Calculated properties

Q: What does LDA give for monoclinic P21/c ZrO2 (epitaxial constraint: polar phase (101), biaxial strain +2%, orientation chosen by lowest energy for this phase) (remark: not checked against measurements)?
A: The mean static permittivity (at fixed strain) is 20.0, the static permittivity normal to the film (at fixed strain, with its long axis at about 45° to the film's normal, its twofold axis in the film's plane and the normal within its obtuse angle) is 21.6, the mean optical permittivity is 5.46, the lowest principal static permittivity (at fixed strain) is 18.1, the middle principal static permittivity (at fixed strain) is 19.6 and the highest principal static permittivity (at fixed strain) is 22.4.

Q: What does HISS give for an In vacancy with added H near the interface of amorphous Al2O3 on bixbyite In2O3(001) (3.7 Å into the bixbyite In2O3 from interface 1) (remark: one site in one model; not checked against measurements)?
A: The binding energy (positive if bound) relative to a free H atom (charge +1 before and after) is 5.46 eV, the binding energy (positive if bound) relative to a free H atom (charge 0 before and after) is 4.55 eV, the binding energy (positive if bound) relative to a free H atom (charge -1 before and after) is 5.71 eV, the binding energy (positive if bound) relative to a free H atom (charge -2 before and after) is 5.73 eV, the binding energy (positive if bound) relative to a free H atom (Fermi level at the VBM of bixbyite In2O3) is 6.62 eV and the binding energy (positive if bound) relative to a free H atom (Fermi level at mid-gap of bixbyite In2O3) is 5.11 eV.

Task: estimate the r²SCAN+rVV10 result for t-Hf0.5Zr0.5O2 (space group P42/nmc) co-doped with 12.5% La and 6.25% Ce on cation sites plus 3.12% compensating V_O per O site (fully relaxed, single Hf13Zr13La4Ce2O62 SQS) (remark: not checked against measurements; the tetragonal cell is distorted, and is tetragonal only on average).
Answer: shortest edge of the pseudocubic cell 5.176 Å, middle edge of the pseudocubic cell 5.181 Å and longest edge of the pseudocubic cell 5.218 Å

Q: What does RPBE ΔSCF on r²SCAN+rVV10 geometries give for an O atom (in C3NiO3; bonded to C; O-C 1.17 Å; one of 2 alike) of reacted Ni(CO)4 (split into C3NiO3 (on Al and Ni) and CO (on Ni)) on clean NiAl(110) (coverage = 1.08/nm2) (remark: not checked against measurements; other products may be lower)?
A: The core-level O 1s binding-energy shift (relative to O bonded to C in gaseous Ni(CO)4, after adding the adsorbate-free surface's work function) is -4.11 eV.

Q: What does HSE06 on r²SCAN geometries give for a Ga atom (bonded to 5 O; 3.10 Å from the defect) at interstitial H (charge +1; as a hydroxyl; nearest metals Zn at 2.3 Å, Zn at 2.3 Å, Zn at 2.5 Å, In at 2.6 Å and Ga at 2.9 Å) in am-InGaZnO4 (remark: such values missed their lab check; a learned potential made the glass; the sign means little, as η is near 1)?
A: The quadrupole coupling C_Q of ⁷¹Ga is -11.1 MHz.

Task: estimate the r²SCAN+rVV10 result for the reaction O-H* + O-AlEt2* → (O)2AlEt* + C2H6 (later ligand exchange; following O-H* + AlEt3 → O-AlEt2* + C2H6; the grafted Al is bonded to one O and one OH of the surface) on amorphous SiO2 with a surface OH concentration of 4.1 per nm² (1.45 nm² supercell) (remark: one patch of a glass that a learned potential made).
Answer: Bader charge of the reacting Al atom at the transition state 2.48 e and Bader charge of the reacting C atom at the transition state -0.69 e

Q: What does HSE06 ΔSCF give for an O atom (bonded to 3 Al at 1.72 to 1.89 Å; 1.2 Å into the amorphous Al2O3 from the interface) in a stack of Al2O3/In0.5Ga0.5As(110) stack (remark: atoms' shifts narrowly missed their lab check; one small model of the interface; the alloy is an ordered stand-in)?
A: The core-level O 1s binding-energy shift (relative to the mean line inside the amorphous Al2O3) is -0.57 eV.

Task: estimate the rev-vdW-DF2 result for Si2H6 adsorbed on Si-terminated CoSi2(111) precovered with 5.4 SiCl per nm² (1.12 nm² cell).
Answer: net Bader charge on the adsorbate -0.01 e, work function change on adsorption 0.01 eV and highest harmonic wavenumber of the adsorbate 2157 cm-1